With derived from strained cells' stresses (r2SCAN+rVV10), we obtain for rhombohedral Cs₃Au₃Bi₂ in #166 a longitudinal speed of sound of 1.9 km s⁻¹.